{"compound": "monoclinic Mn3CoFe2", "space_group": "P2/m, no. 10", "system": "in the unit cell of Fe2CoPt3", "method": "optPBE-vdW", "theoretical E_gap [eV]": 0.00}
{"compound": "Cr2Pd3Pt5", "space_group": "Pm", "system": "spins ferromagnetic", "method": "r²SCAN", "theoretical E_gap [eV]": 0.00}